Simulation summary

According to r2SCAN+rVV10, MoS₂ (space group P6₃/mmc) (2H polytype, in shear on (0001) along [1-100], other stresses relaxed) has a deformation energy (1.4% strain in shear) of 0.2 meV atom⁻¹, a deformation energy (2.4% strain in shear) of 0.5 meV atom⁻¹, a deformation energy (3% strain in shear) of 0.7 meV atom⁻¹, a deformation energy (3.5% strain in shear) of 1.0 meV atom⁻¹, a deformation energy (4.4% strain in shear) of 1.5 meV atom⁻¹ and a deformation energy (5.2% strain in shear) of 2.1 meV atom⁻¹. According to DFT (r2SCAN), TiN (space group Fm-3m) (in uniaxial strain normal to (111), lateral lattice held) (remark: past the first instability in r2SCAN) has an energy relative to the unstrained structure at 12% tensile strain of 198.9 meV atom⁻¹. According to DFT (r2SCAN), VC (space group Fm3̄m) (in tension along [111], other stresses relaxed) (remark: run without spin, though a magnetic state lies lower at the highest stress) has an energy relative to the unstrained structure at 1% tensile strain of 1.4 meV atom⁻¹, an energy relative to the unstrained structure at 2.5% tensile strain of 8.7 meV atom⁻¹, an energy relative to the unstrained structure at 5% tensile strain of 34.4 meV atom⁻¹ and an energy relative to the unstrained structure at 7.5% tensile strain of 75.5 meV atom⁻¹. At the DFT (PBEsol) level, Ni (space group Fm3̄m) (in tension along [100], other stresses relaxed) shows an energy relative to the unstrained structure at 1% tensile strain of 0.6 meV atom⁻¹, an energy relative to the unstrained structure at 2.5% tensile strain of 3.9 meV atom⁻¹, an energy relative to the unstrained structure at 5% tensile strain of 15.9 meV atom⁻¹, an energy relative to the unstrained structure at 7.5% tensile strain of 35.4 meV atom⁻¹, an energy relative to the unstrained structure at 10% tensile strain of 61.9 meV atom⁻¹ and an energy relative to the unstrained structure at 12.5% tensile strain of 94.9 meV atom⁻¹. According to DFT (r2SCAN), a periodically ordered alloy containing 1 Nb_Cu per 16 Cu lattice sites in Cu (space group Fm3̄m) (neutral Cu15Nb cell of symmetry Im-3m, in tension along [110], other stresses relaxed) has an energy relative to the unstrained structure at 1% tensile strain of 0.5 meV atom⁻¹, an energy relative to the unstrained structure at 2.5% tensile strain of 2.6 meV atom⁻¹, an energy relative to the unstrained structure at 5% tensile strain of 8.7 meV atom⁻¹, an energy relative to the unstrained structure at 6.2% tensile strain of 12.3 meV atom⁻¹, an energy relative to the unstrained structure at 7.5% tensile strain of 15.9 meV atom⁻¹ and an energy relative to the unstrained structure at 10% tensile strain of 21.9 meV atom⁻¹. At the DFT (r2SCAN) level, CoSi₂ (space group Fm3̄m) (fluorite-type structure, in shear on (110) along [1-10], other stresses relaxed) shows a deformation energy (1.4% strain in shear) of 0.4 meV atom⁻¹, a deformation energy (3.5% strain in shear) of 2.4 meV atom⁻¹, a deformation energy (7% strain in shear) of 9.8 meV atom⁻¹, a deformation energy (10.5% strain in shear) of 22.3 meV atom⁻¹, a deformation energy (14% strain in shear) of 39.7 meV atom⁻¹ and a deformation energy (17.5% strain in shear) of 61.8 meV atom⁻¹. At the DFT (r2SCAN) level, CuI (space group F4̄3m) (in tension along [111], other stresses relaxed) shows an energy relative to the unstrained structure at 1% tensile strain of 0.5 meV atom⁻¹, an energy relative to the unstrained structure at 2.5% tensile strain of 3.0 meV atom⁻¹, an energy relative to the unstrained structure at 5% tensile strain of 12.0 meV atom⁻¹, an energy relative to the unstrained structure at 7.5% tensile strain of 26.7 meV atom⁻¹, an energy relative to the unstrained structure at 10% tensile strain of 46.3 meV atom⁻¹ and an energy relative to the unstrained structure at 12.5% tensile strain of 70.8 meV atom⁻¹. According to DFT (r2SCAN), RuSi (space group Pm-3m) (in shear on (110) along [1-11], other stresses relaxed) (remark: past the first instability in r2SCAN) has a deformation energy (14% strain in shear) of 100.8 meV atom⁻¹, a deformation energy (17.5% strain in shear) of 149.7 meV atom⁻¹, a deformation energy (19.8% strain in shear) of 182.9 meV atom⁻¹, a deformation energy (21% strain in shear) of 201.1 meV atom⁻¹, a deformation energy (22.8% strain in shear) of 226.5 meV atom⁻¹ and a deformation energy (24.5% strain in shear) of 251.5 meV atom⁻¹. According to DFT (r2SCAN), ZrO2 (space group P42/nmc) (tetragonal structure, in tension along [110], other stresses relaxed) (remark: past the first instability in r2SCAN) has an energy relative to the unstrained structure at 50% tensile strain of 2315.1 meV atom⁻¹, an energy relative to the unstrained structure at 52.5% tensile strain of 2489.8 meV atom⁻¹ and an energy relative to the unstrained structure at 55% tensile strain of 2659.2 meV atom⁻¹. At the DFT (r2SCAN) level, CdS (space group F4̄3m) (in shear on (111) along [11-2], other stresses relaxed) shows a deformation energy (42% strain in shear) of 94.2 meV atom⁻¹, a deformation energy (43.5% strain in shear) of 99.1 meV atom⁻¹, a deformation energy (45.5% strain in shear) of 105.8 meV atom⁻¹ and a deformation energy (49% strain in shear) of 115.9 meV atom⁻¹. At the DFT (r2SCAN) level, CdSe (space group F4̄3m) (in shear on (111) along [1-10], other stresses relaxed) shows a deformation energy (21% strain in shear) of 38.8 meV atom⁻¹, a deformation energy (24.5% strain in shear) of 51.1 meV atom⁻¹, a deformation energy (28% strain in shear) of 64.3 meV atom⁻¹, a deformation energy (31.5% strain in shear) of 78.2 meV atom⁻¹, a deformation energy (35% strain in shear) of 92.4 meV atom⁻¹ and a deformation energy (36.8% strain in shear) of 99.4 meV atom⁻¹. According to DFT (r2SCAN), ZrC (space group Fm-3m) (in tension along [111], other stresses relaxed) has an energy relative to the unstrained structure at 15% tensile strain of 337.3 meV atom⁻¹. At the DFT (r2SCAN) level, GaP (space group F4̄3m) (in shear on (111) along [-1-12], other stresses relaxed) shows a deformation energy (1.4% strain in shear) of 0.6 meV atom⁻¹, a deformation energy (3.5% strain in shear) of 3.8 meV atom⁻¹, a deformation energy (7% strain in shear) of 15.7 meV atom⁻¹, a deformation energy (10.5% strain in shear) of 36.1 meV atom⁻¹, a deformation energy (14% strain in shear) of 65.6 meV atom⁻¹ and a deformation energy (17.5% strain in shear) of 104.1 meV atom⁻¹. At the DFT (r2SCAN) level, TiO₂ (space group I4₁/amd) (anatase structure, in shear on (010) along [100], other stresses relaxed) (remark: past the first instability in r2SCAN) shows a deformation energy (17.5% strain in shear) of 71.9 meV atom⁻¹, a deformation energy (21% strain in shear) of 104.1 meV atom⁻¹, a deformation energy (24.5% strain in shear) of 142.4 meV atom⁻¹, a deformation energy (28% strain in shear) of 186.6 meV atom⁻¹, a deformation energy (31.5% strain in shear) of 236.2 meV atom⁻¹ and a deformation energy (35% strain in shear) of 290.4 meV atom⁻¹. According to DFT (r2SCAN), a periodically ordered alloy containing 1 Sb_As per 8 As lattice sites in GaAs (space group F4̄3m) (neutral Ga8As7Sb cell of symmetry F-43m, in tension along [111], other stresses relaxed) has an energy relative to the unstrained structure at 1% tensile strain of 1.0 meV atom⁻¹, an energy relative to the unstrained structure at 2.5% tensile strain of 6.0 meV atom⁻¹, an energy relative to the unstrained structure at 5% tensile strain of 23.0 meV atom⁻¹, an energy relative to the unstrained structure at 7.5% tensile strain of 49.7 meV atom⁻¹, an energy relative to the unstrained structure at 10% tensile strain of 84.2 meV atom⁻¹ and an energy relative to the unstrained structure at 12.5% tensile strain of 124.4 meV atom⁻¹. According to DFT (r2SCAN), an ordered alloy with In on 1 of 16 Ge sites in Ge (space group Fd-3m) (neutral Ge15In cell of symmetry F-43m, in shear on (111) along [11-2], other stresses relaxed) has a deformation energy (1.4% strain in shear) of 0.4 meV atom⁻¹, a deformation energy (3.5% strain in shear) of 2.7 meV atom⁻¹, a deformation energy (7% strain in shear) of 11.0 meV atom⁻¹, a deformation energy (10.5% strain in shear) of 24.8 meV atom⁻¹, a deformation energy (14% strain in shear) of 43.4 meV atom⁻¹ and a deformation energy (17.5% strain in shear) of 66.4 meV atom⁻¹. At the DFT (r2SCAN) level, W₅Si₃ (space group I4/mcm) (W5Si3-type structure, in tension along [110], other stresses relaxed) shows an energy relative to the unstrained structure at 1% tensile strain of 1.8 meV atom⁻¹, an energy relative to the unstrained structure at 2.5% tensile strain of 10.9 meV atom⁻¹, an energy relative to the unstrained structure at 5% tensile strain of 40.2 meV atom⁻¹, an energy relative to the unstrained structure at 7.5% tensile strain of 82.6 meV atom⁻¹ and an energy relative to the unstrained structure at 10% tensile strain of 133.9 meV atom⁻¹. At the DFT (r2SCAN) level, Ru (space group Fm3̄m) (in tension along [221], other stresses relaxed) (remark: past the first instability in r2SCAN) shows an energy relative to the unstrained structure at 17.5% tensile strain of 431.6 meV atom⁻¹. At the DFT (r2SCAN) level, ZrAl3 (space group I4/mmm) (D023 structure, in tension along [001], other stresses relaxed) shows an energy relative to the unstrained structure at 1% tensile strain of 1.1 meV atom⁻¹, an energy relative to the unstrained structure at 2.5% tensile strain of 6.7 meV atom⁻¹, an energy relative to the unstrained structure at 5% tensile strain of 25.4 meV atom⁻¹, an energy relative to the unstrained structure at 7.5% tensile strain of 55.1 meV atom⁻¹, an energy relative to the unstrained structure at 10% tensile strain of 94.2 meV atom⁻¹ and an energy relative to the unstrained structure at 12.5% tensile strain of 140.8 meV atom⁻¹. At the DFT (r2SCAN) level, NiAl₃ (space group Pnma) (cementite-type structure, axes c < a < b, in tension along [100], other stresses relaxed) shows an energy relative to the unstrained structure at 1% tensile strain of 0.8 meV atom⁻¹, an energy relative to the unstrained structure at 2.5% tensile strain of 4.8 meV atom⁻¹, an energy relative to the unstrained structure at 5% tensile strain of 18.6 meV atom⁻¹, an energy relative to the unstrained structure at 7.5% tensile strain of 40.0 meV atom⁻¹, an energy relative to the unstrained structure at 10% tensile strain of 66.3 meV atom⁻¹ and an energy relative to the unstrained structure at 12.5% tensile strain of 94.0 meV atom⁻¹. According to DFT (r2SCAN), Au (space group Fm3̄m) (in tension along [100], other stresses relaxed) (remark: past the first instability in r2SCAN) has an energy relative to the unstrained structure at 7.5% tensile strain of 12.1 meV atom⁻¹. At the DFT (r2SCAN) level, a periodically ordered alloy containing 1 S_Mo per 16 Mo lattice sites in Mo (space group Im3̄m) (neutral Mo15S cell of symmetry P4mm, in tension along [100], other stresses relaxed) (remark: the cell distorts with no load, and only one orientation of that was followed) shows an energy relative to the unstrained structure at 15% tensile strain of 209.6 meV atom⁻¹, an energy relative to the unstrained structure at 17.5% tensile strain of 257.0 meV atom⁻¹ and an energy relative to the unstrained structure at 20% tensile strain of 302.9 meV atom⁻¹. According to DFT (r2SCAN), Si₃N₄ (space group P31c) (α-Si3N4-type structure, in shear on (11-20) along [0001], other stresses relaxed) (remark: the indices depend on the axes' setting, which may be turned 180° about c from the usual one) has a deformation energy (21% strain in shear) of 195.4 meV atom⁻¹, a deformation energy (24.5% strain in shear) of 263.3 meV atom⁻¹, a deformation energy (28% strain in shear) of 338.4 meV atom⁻¹, a deformation energy (29.8% strain in shear) of 377.6 meV atom⁻¹, a deformation energy (30.6% strain in shear) of 395.0 meV atom⁻¹ and a deformation energy (31.5% strain in shear) of 409.0 meV atom⁻¹. At the DFT (r2SCAN) level, NiSi₂ (space group Fm3̄m) (fluorite-type structure, in tension along [100], other stresses relaxed) shows an energy relative to the unstrained structure at 30% tensile strain of 285.7 meV atom⁻¹, an energy relative to the unstrained structure at 32.5% tensile strain of 326.6 meV atom⁻¹, an energy relative to the unstrained structure at 35% tensile strain of 369.0 meV atom⁻¹ and an energy relative to the unstrained structure at 37.5% tensile strain of 413.0 meV atom⁻¹.